DFT results

Calculations on MnBi (P63/mmc) (spins ferromagnetic) with r²SCAN yield a theoretical band gap of 0.0 eV. Experiment gives MnBi (low-temperature phase, NiAs type, P63/mmc) a band gap of 0 eV (metallic, no gap).
With GGA-PBEsol, we obtain for InGaSe3 (P63/mmc) (on the lattice of InGaS3) a theoretical band gap of 0.0 eV.